{"compound": "Ru(cyclo-CCH₂CH₂CHCHCH₂CH₂CH)(CH₂CHCH₂)₂* → Ru(CH₂CHCH₂)₂* + cyclo-CCH₂CH₂CHCHCH₂CH₂CH* on Ru(0001)", "method": "rev-vdW-DF2", "remark": "the barrier may be far too high, as the path may not begin at the reactant's lowest pose", "transition-state Ru–C bond length for the bond being broken [Å]": 2.92, "ν‡ (magnitude of the imaginary frequency, fixed slab) [cm⁻¹]": 89, "net atomic Bader charges summed over the adsorbate in the transition state [e]": -1.10, "zero-point energy contribution to the forward activation barrier [eV]": -0.03}